| Crystal | System | Theory | Remark | Result |
|---|---|---|---|---|
| dried amorphous SiO2, with strained, exposed Si and 1.4 free OH per nm² | C atom (in CHO2; bonded to H and 2 O) of reacted HCOOH (split into CHO2 (on Si) and H (on O)), coverage 0.69 per nm² | PBEsol ΔSCF on r2SCAN+rVV10 geometries | not checked against measurements; one small patch, and a learned potential made the glass; the surface is metastable, as it has a lower form; other products may be lower; less sure, as electrons probably drifted into a level that the hole pulls down | core-level C 1s binding-energy shift (relative to C bonded to H and 2 O in gaseous HCOOH) -0.26 eV |
| Ru(0001), with a quarter layer of O in hcp hollows (2×2) | C atom (in C14H17Ru; bonded to 2 H and 2 C; one of 2 alike) of the adsorbed product of the step Ru(EtCp)2 → C14H17Ru* + H* (Ru(EtCp)2 dissociates at a C-H bond of an ethyl's CH3), coverage 0.99 per nm² | PBEsol ΔSCF on r2SCAN+rVV10 geometries | not checked against measurements; the product may have lower forms | core-level C 1s binding-energy shift (relative to C bonded to 2 H and 2 C in gaseous Ru(EtCp)2, after adding the adsorbate-free surface's work function) -0.46 eV |
| bare Mo(110) surface | C atom (in C5H15N2Si; bonded to 3 H and N; C-N 1.45 Å; one of 2 alike) of reacted SiMe2(NMe2)2 (split into C5H15N2Si (on Mo) and CH3 (on Mo)), coverage = 0.89/nm2 | RPBE ΔSCF on r2SCAN+rVV10 geometries | not checked against measurements; other products may be lower | core-level C 1s binding-energy shift (relative to C bonded to 3 H and N in gaseous SiMe2(NMe2)2, after adding the adsorbate-free surface's work function) -1.08 eV |
| hydroxylated monoclinic HfO₂(-111) surface (2.3 terminal OH/nm², 2.3 bridging OH/nm²) | C atom (in C10H24MoN3; bonded to 3 H and C; 2.3 Å above the adsorbate-free surface's top heavy atom; one of 3 alike) of the adsorbed product of the step O-H* + Mo(NtBu)2(NMe2)2 → O-Mo(NtBu)2(NMe2)* + HNMe2, coverage = 0.76/nm2 | HSE06 ΔSCF on r2SCAN+rVV10 geometries | not checked against measurements; the product may have lower forms | core-level C 1s binding-energy shift (relative to C bonded to 3 H and C in gaseous Mo(NtBu)2(NMe2)2) -0.45 eV |